Task: estimate the r2SCAN result for the (110) surface of Ca2 Ga1 Si1 in Amm2 (8.9 Å film).
Answer: calculated VBM–CBM gap 0.00 eV